According to r2SCAN, PbNa2P2O7 (#2) has a per-atom electron population of the occupied Pb(6s) states of 1.8, an occupied Pb 6s band centre relative to the VBM of -4.91 eV, a per-atom electron population of the occupied Pb(6p) states of 0.9, an occupied Pb 6p band centre relative to the VBM of -3.40 eV, a per-atom electron population of the occupied P(3p) states of 1.1 and an occupied P 3p band centre relative to the VBM of -5.11 eV.